Computed values

Q: What does MACE-MPA-0 (machine-learned potential) give for LaRuAl₃ (Pm3̄m, No. 221)?
A: The volume is 21.3 A^3/atom.

Task: estimate the DFT-PBEsol result for Sc₄CoZnAlGa (R3̄m, No. 166) (2:2 superlattice).
Answer: volume 17.5 A^3/atom